BiZn(OH)Te₂·3H₂O (Cm) by optB86b-vdW -> heat of formation -0.84 eV atom⁻¹
MoB2 (R-3m), spin-orbit: if heavy by linear response in r2SCAN -> electron-phonon coupling strength 0.15